First-principles data

r²SCAN+rVV10 run on CeB4 (P4/mbm), (221) surface finished: surface formation energy = 2.22 J m-2
r²SCAN+rVV10 run on NdAg3Te3 (R-3), (10-11) slab finished: surface formation energy = 0.47 J m-2
r²SCAN run on W4Re (Fmmm), (010) surface finished: surface formation energy = 3.43 J m-2
r²SCAN+rVV10 run on lanthanum arsenate (LaAsO4) (P2_1/c), (11-1) slab finished: surface formation energy = 0.90 J m-2
r²SCAN run on Ca7SnV8O16 (C2), (10-1) slab finished: surface formation energy = 1.08 J m-2
r²SCAN run on Rh2FeSn (I4/mmm), (213) surface finished: surface formation energy = 1.69 J m-2
r²SCAN+rVV10 run on Mo3Zn2N (P4_132), (210) slab finished: surface formation energy = 2.66 J m-2
r²SCAN+rVV10 run on ordered Mg0.5Cd0.5O (R-3m), (10-14) slab finished: surface formation energy = 1.04 J m-2
r²SCAN run on LaNi2Cu2Al (Cmmm), (110) slab, spin polarization neglected finished: surface formation energy = 1.35 J m-2
r²SCAN+rVV10 run on Rb2KGdI6 (C2), (001) slab finished: surface formation energy = 0.13 J m-2
r²SCAN run on zirconia (ZrO2) (P4_2/nmc), (201) slab finished: surface formation energy = 1.34 J m-2; vs expt.: ZrO2 (tetragonal, P42/nmc): mean surface energy 0.9 J/m² (nanostructure, surface enthalpy, nanocrystalline samples, area from XRD crystallite size, oxide melt solution calorimetry)
r²SCAN+rVV10 run on zinc indium telluride (ZnIn2Te4) (I-4), (103) slab finished: surface formation energy = 0.52 J m-2
r²SCAN run on Sr2Pd2Pt2P3 (I-4m2), (112) slab finished: surface formation energy = 0.98 J m-2
r²SCAN+rVV10 run on PdSnSe3 (C2/m), (10-1) slab finished: surface formation energy = 0.20 J m-2
r²SCAN run on rock-salt vanadium carbide, (100) slab finished: surface formation energy = 1.34 J m-2; vs expt.: VC (Fm-3m): mean surface energy 1.35 J/m²
r²SCAN run on Sr2Cu3O5 (Cmmm), (131) slab finished: surface formation energy = 1.04 J m-2
r²SCAN run on Co5Al3 (Cmmm), (221) slab finished: surface formation energy = 2.32 J m-2
r²SCAN run on scandium disilicide (ScSi2) (I4_1/amd), (105) slab finished: surface formation energy = 1.27 J m-2
r²SCAN run on La3VO6 (Cmc2_1), (110) slab finished: surface formation energy = 0.79 J m-2
r²SCAN run on CaPt4Si2 (Pnma), (101) surface finished: surface formation energy = 1.17 J m-2
r²SCAN run on NdNiGa (Pnma), (201) slab, spin polarization neglected finished: surface formation energy = 1.21 J m-2
r²SCAN run on TiBe8Sn7As12P4 (P1), (032) slab (remark: may be polar) finished: surface formation energy = 0.91 J m-2
r²SCAN run on Cu21Ag19 (P1), (010) surface finished: surface formation energy = 1.19 J m-2
r²SCAN+rVV10 run on Cu2Ga2TeSe3 (C2), (11-1) slab finished: surface formation energy = 0.53 J m-2
r²SCAN run on Sc2Fe3Si (P6_3/mmc), (0001) slab finished: surface formation energy = 2.17 J m-2
r²SCAN run on Ga24Si5CO48 (P2/m), (001) slab (remark: may be polar) finished: surface formation energy = 1.31 J m-2
r²SCAN run on Mn4FeAl5 (P4/mmm), (105) slab finished: surface formation energy = 1.57 J m-2
r²SCAN+rVV10 run on CaLu2O4 (Pnma), (001) slab finished: surface formation energy = 1.28 J m-2
r²SCAN run on Zr3ZnN (Cmcm), (130) surface finished: surface formation energy = 1.80 J m-2
r²SCAN+rVV10 run on HfSn2Se4 (R-3m), (0001) slab finished: surface formation energy = 0.13 J m-2
r²SCAN run on α-FeB2O4, (102) slab finished: surface formation energy = 0.91 J m-2
r²SCAN+rVV10 run on Hg7PtIn32Se24 (P1), (101) surface (remark: perhaps lowered by a distortion) finished: surface formation energy = 0.44 J m-2